Simulation summary

wurtzite AlN (P63mc), C migration by the interstitial mechanism, path: the lowest for long-range travel within one plane, charge +2 / HSE06 (remark: not checked against measurements) / migration barrier 1.36 eV
SiBr2Cl* → SiBr2* + Cl* on the Si-terminated C54-TiSi2(111) surface / RPBE//rev-vdW-DF2 (remark: not checked against measurements) / reaction energy (each species adsorbed separately) 0.06 eV
diamond cubic Si (Fd-3m), interstitial Sc, net spin 2 μB at charge +1 and 3 μB at charge 0 / HISS (remark: the spin is unsure; such values missed their lab check) / vertical emission energy if radiative (electron capture at charge +1) 0.15 eV / vertical photoionization energy (electron release from charge 0) 0.27 eV / vertical emission energy if radiative (hole capture at charge 0) 1.15 eV / vertical photoionization energy (hole release from charge +1) 1.26 eV
Al solute at the Σ9 (111)/(-1-15)[1-10] asymmetric tilt GB in fcc Cu, one solute atom per 1.00 nm² / RPBE (remark: the same calculation in r2SCAN missed its lab check) / segregation energy from a substitutional site in bulk Cu (negative if bound) (most stable site) -0.09 eV
pseudomorphic Al overlayer on W(100) / r2SCAN+rVV10 / biaxial misfit strain (positive if stretched) (against its own fcc (100)) 12.1 % / biaxial misfit strain (positive if stretched) (against bcc (100) at the same volume per atom) -0.2 %
gaseous MoSF4, name: tetrafluorosulfidomolybdenum / r2SCAN-D4//ωB97X-D3(BJ) (remark: not checked against measurements) / vertical ionization energy 11.68 eV / adiabatic ionization energy (the cation is rearranged) 11.06 eV / vertical electron affinity 2.33 eV / adiabatic electron affinity 2.91 eV / anion vertical detachment energy 3.17 eV
rhombohedral Tl2Li5 (#166), r2SCAN structure / HSE06 / mean Fermi velocity 9.46 ×10⁵ m/s
layered hexagonal (held flat) Al0.75Sc0.25N with Ga on 16.7% of the cation sites, clamped to the wurtzite phase's (0001) plane at +3% biaxial strain, one quasi-random Al28Sc12Ga8N48 cell / r2SCAN+rVV10 (remark: not checked against measurements) / energy relative to the wurtzite film 152.5 meV per formula unit
O-vacancy defect near the interface of an amorphous Al2O3 film on amorphous InGaZnO4, 4.3 Å into the amorphous Al2O3 from interface 1, at a site bonded to 4 Al / HISS (remark: one site in one model; one charge is only metastable; includes a wider rearrangement of the stack; a lower structure may be missing; the same calculation in HSE06 missed its lab check) / transition level above valence band of amorphous InGaZnO4 (+2/+1) 4.68 eV / transition level above valence band of amorphous InGaZnO4 (+2/0) 4.72 eV
aqueous cleavage of the In-O bond of In(OH)2(H2O)-OZn(OH)(H2O)2 (a cluster model of an oxide of In, Ga, Zn or Sn, such as IGZO or ITO) by H3PO4, 3 further explicit waters, etchant at 1 mol/L, a path on which the metal first binds the new group / LC-ωPBE-D3(BJ)/SMD//B3LYP-D4 (remark: this method missed its lab check; in ωB97M-V/SMD it lies below a neighboring minimum, so is no barrier from that side; includes the metal's uptake of water; the metal may hold too few waters; forms with a further bridge, which can be much lower, were left out) / Gibbs energy of the second transition state relative to the separated reactants (H transfer, 25 °C) -61.3 kJ/mol
gaseous di-sec-butylamine (HNsBu2), C atom (bonded to 2 H and 2 C; one of 2 alike), isolated molecule / PBEsol ΔSCF on r2SCAN+rVV10 geometries / core-level C 1s binding energy (from the vacuum level, calibrated to one measured line) 290.27 eV / core-level C 1s binding-energy shift (relative to C bonded to 4 H in gaseous CH4) -0.57 eV
4H-SiC (P63mc), Ru on Si's site, on the 2b site with 4 C neighbours at a mean 1.89 Å / HSE06 (remark: less sure for a partly filled d or f shell; the host's gap may be too narrow) / transition level above valence band (+1/0) 0.71 eV / transition level below conduction band (+1/0) 2.43 eV / transition level above valence band (0/-1) 2.69 eV / transition level below conduction band (0/-1) 0.45 eV
freestanding Hf0.5Zr0.5O2 membrane with (110) faces and 4 cation layers, derived from the tetragonal P42/nmc polymorph, indexed on a 3.6 × 3.6 × 5.2 Å cell, Hf and Zr in alternate planes, with 2 H2O taken up on each face per 26 Å² cell / r2SCAN+rVV10 (remark: this method missed its lab check) / surface energy (mean of both faces, relative to the crystal and free H2O at 0 K) -0.24 J/m²
thermal ALD of Rh on Rh(111) from RhH(CO)4, then O2, doses: 10 Pa for 2 s then 100 Pa for 10 s, with 5 s purges / a mean-field microkinetic model on RPBE//rev-vdW-DF2 (worse than guessing on published processes) (remark: this model missed its lab check; the model has no sink for the precursor's carbon, so any that stays limits growth; unlimited, CVD-like growth from an endless supply of gas; the outcome rests on a by-product's vapour pressure, which is very unsure) / net Rh growth per cycle (400 °C) 140000 atoms/nm²
the aqueous cleavage of the Ge-H bond of GeH(GeH3)2-H (a cluster model of germanium) by HF2⁻, 3 further explicit waters, etchant at 1 mol/L, direct path with no adduct / DLPNO-CCSD(T)/CBS//B3LYP-D4 plus ωB97M-V/SMD solvation (remark: this method missed its lab check; the change with temperature is unreliable; ωB97M-V's barriers for Ge and SiGe are far above those from measured etch rates) / log10 of the Eyring rate per bond in s⁻¹ (80 °C, 1 mol/L of etchant) -11.3
amorphous phase of In-Ga-Zn-O with 10:1:1 cation stoichiometry, O atom (bonded to 2 In, 1 Ga and 1 Zn; 2.52 Å from the defect) at interstitial H (charge -1; as a hydroxyl; nearest metals Zn at 2.3 Å, Ga at 2.4 Å, In at 2.6 Å, In at 2.6 Å and In at 2.9 Å) / r²SCAN (remark: such values missed their lab check; a learned potential made the glass; it may ionize in a larger cell; metals trap two of the electrons, and in HSE06 such forms are almost never as stable as charge +1; includes a lasting rearrangement of the glass) / quadrupole coupling C_Q of ¹⁷O 3.53 MHz / field-gradient asymmetry η 0.47
fivefold site of GaF3(01-12), reaction GaI3* → Ga vacancy + GaI3(g) at a top Ga atom (originally bonded to 5 F), 2.01 nm² cell / HSE06-D3(BJ)//r2SCAN+rVV10 (remark: not checked against measurements; a state may be metastable) / desorption energy of the etch product 2.29 eV
an extra Cu atom in porous organosilicate glass (SiCOH) with two methyl groups to three Si, charge +2, Fermi level at mid-gap, mean over cells' lowest sites / HSE06 on r2SCAN geometries (remark: not checked against measurements; the glass is a bond-switching model) / solution energy (against a free Cu atom) 1.61 eV
gaseous PF2Br, name: bromodifluorophosphine / ωB97M-V//ωB97X-D3(BJ) / P 3p share of the extra electron's orbital in the relaxed anion 74 % / F 2p share of the extra electron's orbital in the relaxed anion 13 % / Br 4p share of the extra electron's orbital in the relaxed anion 12 % / root-mean-square radius of the extra electron's orbital in the relaxed anion 1.7 Å
breaking of the Ge-O bond in a cluster model of GeO2, Ge(OH)3-OGe(OH)3, on reaction with HCl in the aqueous phase, 3 further explicit waters, etchant at 1 mol/L, its parts already together, associative path / ωB97M-V/SMD//B3LYP-D4 (remark: this method missed its lab check) / Gibbs energy of the reactant complex relative to the separated reactants (25 °C) 5.0 kJ/mol / Gibbs energy of the first intermediate relative to the separated reactants (adduct, 25 °C) 20.6 kJ/mol / Gibbs energy of the second intermediate relative to the separated reactants (adduct, 25 °C) 12.2 kJ/mol / Gibbs energy of the third transition state relative to the separated reactants (Ge-O breaks, 25 °C) 20.6 kJ/mol / Gibbs energy of the product complex relative to the separated reactants (25 °C) 8.0 kJ/mol
polar orthorhombic HfO2 doped with 6.25% Y (cation-site basis) with both compensating (1.56%) and uncompensated (1.56%) vacancies on the O sites, stress-free, one quasi-random Hf30Y2O62 cell, lowest unconstrained path found for polarization reversal in 32 formula units / HSE06 on r2SCAN+rVV10 geometries / calculated band gap (at the transition state) 2.24 eV
organosilicate glass (SiCOH) with 25% of the bridging O atoms replaced by CH2 (Si32C16O48H32 supercell), one Ne atom, at one cell's lowest site, centred 2.53 Å from the nearest atom of the undisturbed glass, closest contact Ne to H 2.58 Å / r2SCAN+rVV10 (remark: not checked against measurements; the glass is a bond-switching model) / solution energy (from the free gas, negative if bound) -0.14 eV / zero-point correction to the solution energy 0.01 eV
gas-phase dissociative attachment (e + BCl2(O2CH) → O2CH + BCl2⁻) / CCSD(T)//ωB97X-D3(BJ) (remark: not checked against measurements) / thermochemical threshold energy at 0 K 4.27 eV
substoichiometric polar Pca2_1 Hf0.5Zr0.5O2 with uncompensated oxygen vacancies occupying 1.56% of the O sublattice, (001) film at -2% biaxial strain, one quasi-random Hf16Zr16O63 cell, uniform polarization reversal with oxygen crossing the cation planes, through Pbcm / r2SCAN+rVV10 / mean travel of the anions relative to the cations 0.683 Å / effective charge of an anion over its travel -1.97 e